Computed values

crystal  symmetry  theory  result
BeCeN2  I-42d, No. 122  DFT-r2SCAN  ΔEf -1.08 eV per atom
VO (vanadium(II) oxide)  Cmcm, No. 63  r2SCAN+U+rVV10  net magnetization 0.00 μB/atom
CdCu2Te5Y2  R3m, No. 160  DFT-r2SCAN  calculated band gap Eg 0.72 eV
AuGaO2  I41/a  DFT-HSE06  calculated band gap Eg 0.85 eV